Calculated properties

crystal; case; theory; remark; result
H-passivated Si(001)-(2×1) with +1.5% biaxial in-plane strain; "reaction SiH4(g) + H* → SiH3* + H2(g) (exchange with a surface group; the molecule's Si atom gives one of its own H atoms to the leaving group, and takes the surface's) at a surface Si atom, 2.44 nm² cell"; r2SCAN+rVV10; -; "d(Si–Si) at the TS (bond formed) 3.70 angstrom; d(Si–H) at the TS (bond formed) 2.80 angstrom; d(H–H) at the TS (bond formed) 1.15 angstrom; length of the shortest of 3 scissile Si–H bonds in the TS geometry 1.50 angstrom; length of the longest of 3 scissile Si–H bonds in the TS geometry 1.65 angstrom; lower bound on the TS imaginary frequency 1057 cm-1"
polar orthorhombic (Pca21) ZrO2 with Mg on 3.12% of the cation sites and compensating vacancies on 1.56% of the O sites; stress-free, one quasi-random Zr31MgO63 cell; r2SCAN+rVV10; not checked against measurements; "a-axis length 5.261 angstrom; b-axis lattice parameter 5.059 angstrom; unit-cell dimension along the c axis 5.094 angstrom"
gas-phase dissociation TiCl2(NMe2)2⁻ → TiCl(NMe2)2 + Cl⁻; -; ωB97M-V//ωB97X-D3(BJ); not checked against measurements; dissociation energy at 0 K 2.43 eV
ferroelectric orthorhombic (Pca2_1) HfO2 with 3.12% uncompensated oxygen vacancies (per O site); stress-free, Hf32O62 cell; r2SCAN+rVV10; -; "effective coordination number of Hf 6.6; mean bond length of hafnium atoms 2.129 angstrom; effective coordination number of O 3.4; mean bond length of oxygen atoms 2.128 angstrom"
the reaction Ti(CH3CH(CH3)O)* → Ti(CH3C(CH3)O)* + H* on Si-terminated C49-TiSi2(021) (axes a < c < b); -; harmonic transition-state theory on rev-vdW-DF2; "this method missed its lab check on barriers; the barrier may be too low, as DFT didn't follow the whole path"; "log10 k_fwd (s⁻¹) at 200 °C 4.4; log10 k_fwd (s⁻¹) at 300 °C 5.9; log10 k_fwd (s⁻¹) at 400 °C 6.9; common logarithm of the rate constant of the back reaction in s⁻¹ per site, at 300 °C and unit coverages 8.0"
β-Si3N4(0001) with 6.0 OH and 6.0 NH per nm², carrying the product of Mo(CO)6 → Mo(CO)5* + CO; reaction Mo(CO)5* + H2 → Mo(CO)4(H2)* + CO, 1.50 nm² cell, gas at 10 Pa; transition-state theory on ωB97M-V//r2SCAN+rVV10; "not checked against measurements; the ligand could probably leave far faster unaided; the slab has a lower form"; base-10 logarithm of the unimolecular rate constant from the adsorbed state in s⁻¹ at 250 °C 4.8
reaction [Cr(NH3)2(H2O)4]³⁺ + NH3 ⇌ [Cr(NH3)3(H2O)3]³⁺ + H2O in aqueous solution; -; ωB97M-V/C-PCM//B3LYP-D4 with no outer waters; the same calculation in ωB97M-V/SMD missed its lab check; log stability constant (log₁₀ K) at 25 °C 7.5
gaseous MgBr2; name: magnesium dibromide; ωB97X-D3(BJ); -; "Mg–Br distance (center to ligand) 2.312 angstrom; Br–Mg–Br angle 180 deg"